{"compound": "Sr6Ti3MoO14", "space_group": "Pmm2, #25", "method": "r²SCAN+U", "bulk modulus K [GPa]": 155}
{"compound": "Sc8CN3", "space_group": "R-3m, #166", "method": "DFT-r2SCAN", "bulk modulus K [GPa]": 102}